| Compound | Space group | System | Functional | Remark | Result |
|---|---|---|---|---|---|
| anion-substituted t-phase ZrO2 (P42/nmc) with 1.56% N and 1.56% F on anion sites | - | Zr32O62NF supercell, zero stress | HSE06 on r2SCAN+rVV10 geometries | the same calculation in r2SCAN+rVV10 missed its lab check | ΔE relative to the polar Pca2_1 phase 36.6 meV per formula unit |
| gas-phase reaction GeH3NH2 + NH3 → GeH2(NH2)2 + H2 | - | - | ωB97M-V//ωB97X-D3(BJ) | - | Eckart-barrier tunneling enhancement factor at the highest saddle point at 100 °C 4.1; Eckart-barrier tunneling enhancement factor at the highest saddle point at 200 °C 2.2; Eckart-barrier tunneling enhancement factor at the highest saddle point at 300 °C 1.7; Eckart-barrier tunneling enhancement factor at the highest saddle point at 400 °C 1.4 |
| amorphous oxide of In and Zn in the atomic ratio 1:5 | - | O atom (bonded to 5 Zn; to 4 Zn without the defect; 2.70 Å from the defect) at an O vacancy (charge 0; the missing O was bonded to 4 Zn; nearest metals Zn at 1.6 Å, Zn at 1.8 Å, Zn at 1.8 Å, Zn at 2.2 Å and Zn at 2.7 Å) | LAK on r2SCAN geometries | such values missed their lab check; a learned potential made the glass; it may ionize in a larger cell | ¹⁷O quadrupolar coupling constant C_Q 2.99 MHz |
| amorphous InGaZnO4 of low density (5.53 g/cm³) | - | O atom (bonded to 2 Ga and 1 Zn; 3.70 Å from the defect) at two interstitial H from a split H2 (charge 0; as one H on metal and a hydroxyl; the metals nearest to either H are Zn at 1.6 Å, Ga at 2.4 Å, Zn at 2.5 Å, Ga at 2.6 Å and Zn at 2.7 Å) | HSE06 on r2SCAN geometries | such values missed their lab check; a learned potential made the glass | ¹⁷O quadrupolar coupling constant C_Q -4.42 MHz |
| the reaction NiCp2* → Ni(Cp)* + (Cp)* on Ni/Si-terminated NiSi(010) (axes b < a < c) | - | - | harmonic transition-state theory on RPBE//rev-vdW-DF2 | the path may rise further; may include a sideways shift of the top layer, which this method favours; only an estimate, as no saddle converged | base-10 logarithm of the forward reaction rate constant in s⁻¹ at 200 °C -3.8; base-10 logarithm of the forward reaction rate constant in s⁻¹ at 300 °C -1.0; base-10 logarithm of the forward reaction rate constant in s⁻¹ at 400 °C 1.0; log10 of the reverse reaction rate per site in s⁻¹ at unit coverages and 300 °C -13.6; log10 of the reaction probability per gas-surface collision at 300 °C -12.4 |
| (101)-oriented alpha-cristobalite SiO2 with 4.9 Q3 Si-OH surface sites per nm² | - | band of the rock of CH3 bonded to C (mixed with the rock of CH2 bonded to C and O; the highest in wavenumber of 3 such; 3 modes per cell) at the reacting site after the step O-H* + Hf(OEt)4 → O-Hf(OEt)3* + EtOH, in-plane cell area of 1.6 nm² | r2SCAN+rVV10 | such values missed their lab check in r2SCAN+rVV10; the product may have lower forms | position of the band's lowest-lying mode in the harmonic approximation 1167 cm⁻¹; harmonic wavenumber of the highest mode in the band 1180 cm⁻¹ |
| diamond-cubic Ge | - | hydrogen–carbon complex (H_i–C_Ge), at the measured lattice, charge 0, spin 1/2, about C3v symmetry, nucleus: Ge with 4 Ge at 2.44 to 2.45 Å, 7.74 Å from the atom with the most spin, mean of 3 alike | HSE06 | - | integrated spin magnetization in the atom's Voronoi volume 0.008 electrons; s-orbital spin population in the atom's PAW sphere 0.001 electrons; N_p↑ − N_p↓ in the atom's PAW sphere 0.003 electrons |
| fluorosilicate glass (SiOF) with 7% F (modelled as Si36F8O68) | - | reaction Si-O + H2S → Si-SH + H-O of one molecule with one Si-O bond, at one 1.62 Å bond picked as typical, with the attacked Si bonded to 4 O, and the leaving O to 2 Si at an angle of 142° to the bond, at the transition state | r2SCAN+rVV10 | the glass is a bond-switching model | imaginary frequency (rest of the glass fixed) 722 cm⁻¹; Si···O separation of the attacked centre and the leaving atom 1.83 Å; Si–S_mol distance at the attacked Si 2.35 Å; S–H distance (S from the molecule, H the transferred atom) 1.72 Å; leaving O–transferred H separation 1.16 Å |
| R3m InGaZnO4 with Sb substituted for 4% of the Zn atoms (4.9×10²⁰ cm⁻³) | - | non-SOC calculation, crystal with distinct Ga and Zn layers, ordered array of charge-neutral dopants, local symmetry C_s, undoped lattice constants from r2SCAN | TASK on r2SCAN geometries | not checked against measurements | E_F − E_C 0.610 eV |
| outward diffusion of H at the Si-terminated TaSi2(10-12) surface | - | the most weakly bound atom of an adsorbed layer of 9.8 H atoms/nm² (10 per cell), with the others left on the surface, from its most stable site 2.15 to 4.3 Å deep to that up to 2.15 Å deep | BEEF-vdW on rescaled rev-vdW-DF2 geometries | not checked against measurements; the saddle leads to a state with another adatom moved; not the effective barrier, as the route passes a lower minimum that would trap the atom | energy of the saddle point relative to the starting site, without zero-point energy 0.55 eV |
| added Mo atom in a-Y2O3 | - | net charge 0, mean of per-cell minimum-energy sites | r2SCAN | not checked against measurements; a learned potential made the glass; charge or spin leaves the guest in some cells; the glass settled further in some cells | E_sol vs. bulk Mo 3.53 eV; solution energy relative to an isolated Mo atom -2.09 eV |
| Cu | #225 | S randomly substituted for Cu, c = 12.0/100 per lattice site, no phonons, direction-averaged | LDA + Kubo-Greenwood on PBEsol geometries | - | ρ_res 115 μΩ·cm; residual resistivity per unit defect concentration 9.6 μΩ cm per % of sites |
| silicon nitride wet-etch step in which aqueous HF with H3PO4 breaks the Si-N bond of the model cluster Si(NH2)3-NH2 | - | with 3 extra water molecules treated explicitly, 1 mol L⁻¹ preassembled etchant, via an associative pathway | ωB97M-V/SMD//B3LYP-D4 | this method missed its lab check; another of the molecules may react from a side branch more easily; ωB97M-V's Si-N barriers are far below those from measured etch rates | contribution of the gas-phase electronic energy to Δ‡G at T = 25 °C 41.5 kJ/mol; contribution of implicit solvation to the free energy of activation at 25 °C -0.8 kJ/mol; zero-point energy contribution to the Gibbs free energy of activation at 25 °C -0.3 kJ/mol; finite-temperature enthalpy correction to the Gibbs free energy barrier (without ZPVE) at 25 °C -1.1 kJ/mol; entropic component of the activation free energy (−TΔS, 25 °C) 0.9 kJ/mol |
| the gas-phase oxidative addition Ru(cod)(CO)2 + Si2H6 → Ru(SiH3)2(cod)(CO)2 | - | cod: 1,5-cyclooctadiene | ωB97X-D3(BJ) | - | interatomic distance across the former Si–Si bond in the product 3.00 Å; Si–Si Mayer bond order in the product (cleaved bond) 0.13; r(Ru–Si) of the shorter newly formed bond in the product 2.40 Å; Mayer bond order, Ru–Si (shorter new bond, product) 0.81; product-state d(Ru–Si) for the longer new bond 2.44 Å; product-state Mayer bond order of the longer Ru-Si bond formed 0.78 |
| W growth on W(110) by thermal ALD, half-cycle A: WF6, half-cycle B: HCOOH | - | doses: 10 Pa for 2 s then 100 Pa for 10 s, with 5 s purges | a mean-field microkinetic model on rev-vdW-DF2 (worse than guessing on published processes) | this model missed its lab check; saturation is unsure, as dense layers rebuild the surface; no growth of W, with solid W17O47 favoured; that may be false, as this functional puts deposition too far uphill | net W deposition per ALD cycle at 200 °C 0.00 atoms/nm²; net W deposition per ALD cycle at 300 °C 0.00 atoms/nm²; net W deposition per ALD cycle at 400 °C 0.00 atoms/nm² |
| Si-I | - | selenium–platinum complex (SeSi–PtSi), charge +1, spin 1/2, about C1 symmetry, nucleus: Si with 4 Si at 2.35 to 2.36 Å, 5.93 Å from the atom with the most spin | DD-PBE0 on HSE06 geometries | sensitive to the k-mesh; the isotropic part lacks core polarization | Si-29 contact hyperfine constant -27.8 MHz; ²⁹Si anisotropic hyperfine parameter b (with A∥ = a + 2b) -4.58 MHz |
| gas-phase dissociative ionization e⁻ + ScH(NMe2)2 → Sc(NMe2)2 + H⁺ + 2 e⁻ | - | - | B2GP-PLYP-D3(BJ)//ωB97X-D3(BJ) | not checked against measurements | 0 K thermochemical threshold energy 16.71 eV |
| amorphous In-Ga-Zn oxide (In:Ga:Zn = 2:3:1) | - | O atom (bonded to 2 In and 2 Zn; 3.85 Å from the defect) at an O vacancy holding one H (charge -1; as H on metal; the missing O was bonded to 2 In, 1 Ga and 1 Zn; nearest metals In at 1.7 Å, Zn at 2.2 Å, Ga at 2.3 Å, In at 3.1 Å and Ga at 3.4 Å) | HSE06 on r2SCAN geometries | such values missed their lab check; a learned potential made the glass; it may ionize in a larger cell; metals trap two of the electrons, and in HSE06 such forms are almost never as stable as charge +1 | ¹⁷O quadrupolar coupling constant C_Q 2.09 MHz |
| reaction Al(dmap)* → Al* + dmap* on Al/Cu-terminated η2-CuAl(001) (axes b < c < a) | - | dmap: 1-dimethylamino-2-propoxide | rev-vdW-DF2 | this method puts whole depositions too far uphill | reaction energy relative to isolated adsorbed species, without coadsorbate interactions 0.28 eV |
| amorphous oxide of In and Zn in the atomic ratio 1:3 | - | O atom (bonded to 1 In and 3 Zn; 3.59 Å from the defect) at an O vacancy (charge +2; the missing O was bonded to 2 In and 1 Zn; nearest metals In at 2.4 Å, In at 2.4 Å, Zn at 2.7 Å, Zn at 3.0 Å and Zn at 3.4 Å) | r2SCAN | such values missed their lab check; a learned potential made the glass | ¹⁷O quadrupolar coupling constant C_Q -2.76 MHz; electric-field-gradient (EFG) asymmetry η 0.78 |
| bare β-Si3N4(10-10) | - | surface Si atom (bonded to 3 N, and to F of the adsorbate; 0.4 Å above the adsorbate-free surface's top heavy atom; one of 2 alike) beside reacted WF6 (split into F4W (on N) and 2 × F (on Si)), coverage 0.76 per nm² | r2SCAN on r2SCAN+rVV10 geometries | other products may be lower | Si Bader charge (ground state) 3.14 e; Bader charge of Si with the core hole (hole charge included) 3.20 e; initial-state Si 2p3/2 CLS range over like atoms (max − min) 0.07 eV |
| reaction H2* → 2 H* on Rh(111) precovered with 1.9 hfac per nm² | - | 1.57 nm² cell, hfac: hexafluoroacetylacetonate | harmonic transition-state theory on RPBE//rev-vdW-DF2 | - | log10 of the reverse reaction rate per site in s⁻¹ at unit coverages and 300 °C 8.9; log10(s_r) at 300 °C, with s_r the reactive sticking coefficient without blocking by the layer -1.6 |
| amorphous InGaZnO_x (In/Ga/Zn molar ratio 3/1/1) | - | In atom (bonded to 4 O and 1 H; to 5 O without the defect; 2.02 Å from the defect) at an O vacancy holding two H (charge +2; as one H on metal and a hydroxyl; the missing O was bonded to 2 In and 1 Ga; nearest metals Ga at 1.7 Å, In at 2.3 Å, In at 2.9 Å, In at 3.3 Å and Zn at 3.4 Å) | LAK on r2SCAN geometries | such values missed their lab check, which had only other elements; a learned potential made the glass; includes a lasting rearrangement of the glass | ¹¹⁵In quadrupolar coupling constant C_Q -312 MHz |
| heterostructure of SiO2 on 4H-SiC with (1-100) substrate orientation | - | O vacancy (charge +2; 0.3 Å into the amorphous SiO2 from the interface; nearest its centre are Si at 2.0 Å, Si at 2.7 Å and O at 2.7 Å) in a stack | PBEsol on HSE06 geometries | atoms' shifts narrowly missed their lab check; one small model of the interface | defect-induced Si 2p XPS binding energy shift in the initial-state approximation for the one atom of the higher-valued of 2 types located 3.4 Å from the center of the defect 1.08 eV; defect-induced Si 2p core-level binding energy shift (initial-state approximation, single atom at 3.6 Å from the defect centre, lower-valued of 2 groups there) 1.06 eV; defect-induced Si 2p XPS binding energy shift in the initial-state approximation for the one atom of the higher-valued of 2 types located 3.6 Å from the center of the defect 1.18 eV |